Computed values

Within r2SCAN molecular dynamics, the recoil ejection of F from the surface of Si(100)-(2×1), with one OH and one H on each dimer, and every OH on the same side of the row, then modified (OH replaced by F: 1.7 per nm²) (kick along the outward normal to the F atom, which has 1 F-Si bond to the surface and lies 0.66 Å below the highest atom, 1.18 nm² cell at 0 K, one trajectory after a recoil of 6.878 eV) is found to have a vertical rise Δz of F at 6.72 fs of 0.53 angstrom, a vertical rise Δz of F at 14.71 fs of 1.06 angstrom, a vertical rise Δz of F at 23.7 fs of 1.55 angstrom, a vertical rise Δz of F at 34.2 fs of 2.02 angstrom, a vertical rise Δz of F at 47.7 fs of 2.53 angstrom and a vertical rise Δz of F at 62.7 fs of 3.04 angstrom.